PET-OMAD-S (machine-learned potential) predicts that an AgNi(10-10) slab (R-3m, No. 166) (4.7 Å film) has a surface energy of 1.4 J/m2.